formula & symmetry & case & theory & computed energy band gap [eV] \\
\hline
ordered Ta0.5Nb0.5Mo & Fm-3m & - & rMS-RPBEl & 0.0 \\
Sc2Cu2SO3 & Cm & - & evGW0@PBEsol & 2.5 \\
HfSiC2 & Pmn21 & - & HSE06 & 0.0 \\
Rh2RuCuTa8 & I4/mmm & on the lattice of Zr8CuRuRh2 & r2SCAN & 0.0 \\
Cs2H2FBr3 & Fmm2 & - & HSE06 & 5.2 \\
ZnLuPO & R-3m & - & DD-RSH-CAM & 2.0 \\
Sn2AuAg & P4/mmm & on the lattice of AgInSn2 & r2SCAN & 0.0 \\
Sn3Ti2S4Se6 & P3m1 & - & HSE06+D3(BJ) & 0.4 \\
ZrNbVN3 & P6322 & - & MS-B86bl & 0.0 \\
SnGe8Pb3 & Pmm2 & at 0.5 GPa & HSE06 & 0.0 \\
Zn2NaCsP2 & P-3m1 & - & PBEsol & 0.6 \\
Rb2SeO2F4 & I4/m & on the lattice of Rb2TeO2F4 & HSE06 & 5.3 \\